Within rev-vdW-DF2, In2SnPb [I-42d] (remark: doubtful: it includes the strain energy of another functional's geometry) is found to have an InSn–InPb mixing energy (I-4m2 endmembers as reference) of -4.388 meV/atom.